First-principles data

compound	space group	system	theory	magnetic moment per atom [μB/atom]
NiV$_{2}$O$_{6}$	C2/m, #12	-	vdW-DF	0.2
CrFe2ScN	P4/mmm	on the lattice of MoFe2ScN	r2SCAN+SOC	0.5